First-principles data

When CNi$_{2}$SiY$_{2}$ in Immm, orthorhombic is calculated with r²SCAN, the mean net atomic charge of Y from Bader analysis is 1.72 e, the mean net atomic charge of Ni from Bader analysis is -0.67 e, the mean net atomic charge of Si from Bader analysis is -0.46 e and the mean net atomic charge of C from Bader analysis is -1.63 e.
When AlIr$_{2}$Zr in P4/mmm, tetragonal is calculated with r²SCAN, the mean net atomic charge of Ir from Bader analysis is -1.95 e, the mean net atomic charge of Zr from Bader analysis is 1.68 e and the mean net atomic charge of Al from Bader analysis is 2.21 e.
When CTe$_{3}$Ti$_{3}$ in P2$_{1}$/m, monoclinic is calculated with r²SCAN, the mean net atomic charge of Ti from Bader analysis is 1.50 e, the mean net atomic charge of C from Bader analysis is -2.14 e and the mean net atomic charge of Te from Bader analysis is -0.79 e.
We ran r2SCAN+rVV10 on AsF$_{11}$HNSXe in P-1, triclinic and found that its mean net atomic charge of As from Bader analysis is 3.26 e, its mean net atomic charge of N from Bader analysis is -0.86 e, its mean net atomic charge of H from Bader analysis is 0.51 e, its mean net atomic charge of Xe from Bader analysis is 0.95 e, its mean net atomic charge of S from Bader analysis is 3.73 e and its mean net atomic charge of F from Bader analysis is -0.69 e.